Task: estimate the HSE06 result for LuLi2Ag3 (P-3m1) (remark: doubtful: the cell and its end members may not have kept one structure).
Answer: enthalpy of mixing ΔH_mix from the C2/m end members LuAg5 and LuLi5 -143.0 meV/atom